Computed values

With r2SCAN meta-GGA, we obtain for CoNiSi<sub>4</sub> in No. 129 (remark: doubtful: it includes the strain energy of another functional's geometry) a ΔE<sub>f</sub> of -0.41 eV atom⁻¹.
Calculations on PbTiSe<sub>3</sub> in No. 160 with SevenNet-l3i5 (machine-learned potential) (remark: doubtful: it includes the strain energy of another functional's geometry) yield a ΔE<sub>f</sub> of -0.75 eV atom⁻¹.
With MACE-MPA-0 (machine-learned potential), we obtain for HfTiMoN<sub>3</sub> in No. 107 a ΔE<sub>f</sub> of -1.30 eV atom⁻¹.
Calculations on HfMoSe5 in I4mm with r²SCAN+rVV10 (remark: doubtful: it includes the strain energy of another functional's geometry) yield a ΔE<sub>f</sub> of -0.26 eV atom⁻¹.
With r2SCAN meta-GGA, we obtain for SnZrO<sub>3</sub> in No. 99 a ΔE<sub>f</sub> of -2.64 eV atom⁻¹.
With DFT (PBEsol), we obtain for PtNiCo2 in C2/m a ΔE<sub>f</sub> of -0.02 eV atom⁻¹.
With SevenNet-l3i5 (machine-learned potential), we obtain for ordered Sn<sub>0.5</sub>Ge<sub>0.5</sub> in No. 194 a ΔE<sub>f</sub> of 0.20 eV atom⁻¹.
With DFT (PBE), we obtain for Cd<sub>3</sub>Se<sub>2</sub>Te in No. 164 a ΔE<sub>f</sub> of -0.40 eV atom⁻¹.
Calculations on Rb2AgSbBr6 in Fm-3m with SevenNet-l3i5 (machine-learned potential) yield a ΔE<sub>f</sub> of -1.13 eV atom⁻¹.
Calculations on ordered SrHf<sub>0.5</sub>Ti<sub>0.5</sub>O<sub>3</sub> in No. 12 with DFT-LDA yield a ΔE<sub>f</sub> of -3.88 eV atom⁻¹.
With LAK, we obtain for Li<sub>2</sub>HfVO<sub>4</sub> in No. 123 (remark: doubtful: it includes the strain energy of another functional's geometry) a ΔE<sub>f</sub> of -2.80 eV atom⁻¹.
Calculations on Al<sub>4</sub>HfNbC<sub>5</sub> in No. 160 with revTPSS (remark: doubtful: it includes the strain energy of another functional's geometry) yield a ΔE<sub>f</sub> of -0.42 eV atom⁻¹.
With r²SCAN+D3(BJ), we obtain for HgI in No. 216 a ΔE<sub>f</sub> of -0.07 eV atom⁻¹. In experiments on Hg2I2 (I4/mmm), the formation enthalpy is -28.91 kcal/mol (298 K).
Calculations on ordered Hf<sub>0.75</sub>Zr<sub>0.25</sub>O<sub>2</sub> in No. 1 with DFT (PBE) yield a ΔE<sub>f</sub> of -3.54 eV atom⁻¹.
With PBE+D4, we obtain for BiSe in No. 194 (remark: doubtful: it includes the strain energy of another functional's geometry) a ΔE<sub>f</sub> of -0.17 eV atom⁻¹. Measurements on BiSe (P-3m1) find a formation enthalpy of -0.228 eV/atom (298.15 K, solution calorimetry).
Calculations on ZrOSe in No. 216 with DFT (PBEsol) yield a ΔE<sub>f</sub> of -1.52 eV atom⁻¹.
Calculations on VIr2NiSi4 in P4/mmm with PET-OMat-S (machine-learned potential) yield a ΔE<sub>f</sub> of -0.35 eV atom⁻¹.
Calculations on PbSrTi<sub>2</sub>O<sub>6</sub> in No. 225 with DFT (PBEsol) (remark: doubtful: it includes the strain energy of another functional's geometry) yield a ΔE<sub>f</sub> of -2.79 eV atom⁻¹.
With DFT (PBE), we obtain for HfTi2VO8 in Cmmm (remark: doubtful: it includes the strain energy of another functional's geometry) a ΔE<sub>f</sub> of -2.98 eV atom⁻¹.
With DFT (PBEsol), we obtain for BaSn<sub>5</sub> in No. 191 a ΔE<sub>f</sub> of -0.36 eV atom⁻¹.
Calculations on Mo<sub>5</sub>Al<sub>3</sub> in No. 140 with DFT-LDA yield a ΔE<sub>f</sub> of -0.14 eV atom⁻¹.
Calculations on ordered Sn<sub>0.1</sub>Ge<sub>0.1</sub>Si<sub>0.8</sub> in No. 160 with SevenNet-0 (machine-learned potential) yield a ΔE<sub>f</sub> of 0.05 eV atom⁻¹.
Calculations on zavaritskite (BiOF) with DFT (PBEsol) yield a ΔE<sub>f</sub> of -1.88 eV atom⁻¹.
With PET-OMAD-S+D3(BJ) (machine-learned potential), we obtain for ordered WS<sub>0.75</sub>Se<sub>1.25</sub> in No. 156 (P3m1 configuration, 10% heteroatomic pairs) a ΔE<sub>f</sub> of -0.73 eV atom⁻¹.
Calculations on Sn<sub>3</sub>Se<sub>2</sub> in No. 11 with RPBE (remark: doubtful: it includes the strain energy of another functional's geometry) yield a ΔE<sub>f</sub> of -0.14 eV atom⁻¹.
With DFT (PBE), we obtain for MgAuAl in No. 216 a ΔE<sub>f</sub> of -0.44 eV atom⁻¹.
Calculations on PtSeTe in P3m1 with rSCAN (remark: doubtful: it includes the strain energy of another functional's geometry) yield a ΔE<sub>f</sub> of -0.40 eV atom⁻¹.
Calculations on GeBi<sub>2</sub>S<sub>2</sub>Te<sub>2</sub> in No. 160 with rev-vdW-DF2 yield a ΔE<sub>f</sub> of -0.05 eV atom⁻¹.
Calculations on antifluorite Mg<sub>2</sub>Sn with WC yield a ΔE<sub>f</sub> of -0.23 eV atom⁻¹. Measurements on it find a formation enthalpy of -76.57 kJ/mol, or -0.2645 eV/atom.
With PET-OMat-S (machine-learned potential), we obtain for PdPtSi<sub>2</sub> in No. 11 a ΔE<sub>f</sub> of -0.61 eV atom⁻¹.
With PBE+D4, we obtain for Li<sub>2</sub>MgSi<sub>2</sub>O<sub>6</sub> in No. 148 (remark: doubtful: it includes the strain energy of another functional's geometry) a ΔE<sub>f</sub> of -2.46 eV atom⁻¹.
Calculations on SnGe<sub>2</sub>O<sub>6</sub> in No. 21 with DFT (PBE) yield a ΔE<sub>f</sub> of -1.46 eV atom⁻¹.